Calculated properties

When hydroxylated bixbyite Y2O3(111) (3.1 bridging OH per nm²) with adsorbed N2 (associative (non-dissociative) adsorption at 0.52 nm⁻²) is calculated with r²SCAN+rVV10, the shortest N-Y bond length between adsorbate and surface is 2.76 Å and the largest change in N–N bond distance upon adsorption is 0.001 Å.